DFT results

We ran r²SCAN on AgAl2Y (Cmcm) and found that its mean Bader basin volume (Y) is 16.4 Å³, its mean Bader basin volume (Ag) is 27.2 Å³ and its mean Bader basin volume (Al) is 17.6 Å³.
We ran r²SCAN+rVV10 on KPaRb2Se4 (P2/m) and found that its mean Bader basin volume (Rb) is 30.0 Å³, its mean Bader basin volume (K) is 20.7 Å³, its mean Bader basin volume (Pa) is 20.8 Å³ and its mean Bader basin volume (Se) is 41.1 Å³.
We ran r²SCAN on Ga4PdRhY2 (Amm2) and found that its mean Bader basin volume (Y) is 15.3 Å³, its mean Bader basin volume (Rh) is 22.0 Å³, its mean Bader basin volume (Pd) is 21.5 Å³ and its mean Bader basin volume (Ga) is 17.9 Å³.
We ran r²SCAN on Mg3Sb (I4/mmm) and found that its mean Bader basin volume (Mg) is 13.3 Å³ and its mean Bader basin volume (Sb) is 50.8 Å³.